DFT results

| Formula | System | Theory | Remark | Activation barrier from the separately adsorbed reactants [eV] |
|---|---|---|---|---|
| Ru(acac)2* + O* → Ru(CH3C(O)CHC(CH2)O)(acac)* + OH* on Ru(10-15) | acac: acetylacetonate | RPBE//rev-vdW-DF2 | the barrier may be too low, as DFT didn't follow the whole path | 1.67 |
| reaction TiH(N(CH3)2)2Cl* + H* → Ti(N(CH3)2)2Cl* + H2* on Al-terminated Al3Ti(110) | - | optB88-vdW//rev-vdW-DF2 | the same calculation in rev-vdW-DF2 missed its lab check; the saddle is only one stage's, and another may be higher; DFT didn't follow the whole path | 0.82 |
| reaction Mo(PhEt)2* + O* → Mo(PhEt)* + cyclo[C(CH2CH3)(O)CHCHCHCHCH]* on Mo(110) precovered with 4.6 O per nm² | 1.75 nm² cell, PhEt: ethylbenzene | rev-vdW-DF2 | this method missed its lab check on clean surfaces' barriers; only an estimate, as no saddle converged | 1.30 |
| reaction Ti(Cp)* + H* → Ti* + CpH* on Si-terminated C49-TiSi2(021) (axes a < c < b) | - | RPBE//rev-vdW-DF2 | only an estimate, as no saddle converged | 2.43 |
| the reaction WCl6* + B* → WCl5* + BCl* on W(110) | - | optB88-vdW//rev-vdW-DF2 | the same calculation in rev-vdW-DF2 missed its lab check; only an estimate, as no saddle converged; further bonds break past the saddle | 0.63 |
| surface reaction Ir(CH2CHCH2)2(ads) + O(ads) → Ir(CH2CHCH2)(CH2CCH2)(ads) + OH(ads) on Ir(111) | - | r2SCAN+rVV10//rev-vdW-DF2 | the same calculation in rev-vdW-DF2 missed its lab check; the barrier may be far too high, as the path may not begin at the reactant's lowest pose | 1.57 |
| surface step TaI5* + H* ⟶ TaI4* + HI* on TaSi2(10-12) terminated by Si | - | optB88-vdW//rev-vdW-DF2 | the same calculation in rev-vdW-DF2 missed its lab check; the barrier may be far too high, as the path may not begin at the reactant's lowest pose; only an estimate, as no saddle converged | 2.32 |
| reaction Ti(CH3CH(CH2)CH3)Cl3* + H* → TiCl3* + CH3CH(CH3)CH3* on Al-terminated γ-TiAl(110) | - | RPBE//rev-vdW-DF2 | a much lower path may exist | 1.01 |
| AlH2* + CuI* → AlH2I* + Cu* on θ-CuAl2(001) (Al termination) | - | r2SCAN+rVV10//rev-vdW-DF2 | the same calculation in rev-vdW-DF2 missed its lab check; the surface itself rearranges | 0.42 |
| the reaction CH3NC* + O* → CH2NC* + OH* on Ni(111) | - | rev-vdW-DF2 | this method missed its lab check | 1.16 |
| reaction RhCp(CO)2* + O* → Rh(cyclo[CCHCHCHCH])(CO)2* + OH* on Rh(211) | - | RPBE//rev-vdW-DF2 | a bond is so stretched that an adsorbate may be little more than its pieces; the barrier may be far too high, as the path may not begin at the reactant's lowest pose | 2.03 |
| *IrCl(CO)3 + *H → *Ir(CO)3 + *HCl on the mixed Al/Ir-terminated IrAl(110) surface | - | rev-vdW-DF2 | this method missed its lab check; an earlier saddle may be higher | 0.95 |
| the reaction NH2* + O* → NH* + OH* on Ni-terminated δ-Ni2Si(100) (axes b < a < c) | - | optB88-vdW//rev-vdW-DF2 | the same calculation in rev-vdW-DF2 missed its lab check; a lower minimum lies just before the saddle | 0.84 |
| MoO(OH)Br2* + H* -> MoOBr2* + H2O* step on the Si-terminated tetragonal MoSi2(112) slab | - | r2SCAN+rVV10//rev-vdW-DF2 | the same calculation in rev-vdW-DF2 missed its lab check; the surface itself rearranges; only an estimate, as no saddle converged; further bonds break past the saddle | 1.00 |
| *NH3 + *Br → *NH2 + *HBr on the mixed Al/Sc-terminated Al3Sc(111) surface | - | r2SCAN+rVV10//rev-vdW-DF2 | the same calculation in rev-vdW-DF2 missed its lab check | 1.66 |
| Al(C2H5)* + H* -> Al* + C2H6* on RhAl(110) (Al/Rh termination) | - | optB88-vdW//rev-vdW-DF2 | the same calculation in rev-vdW-DF2 missed its lab check | 1.74 |